DFT results

Q: What does PBE give for tetragonal Ni2SiP2 (space group #137)?
A: The volume is 14.8 Å³ per atom.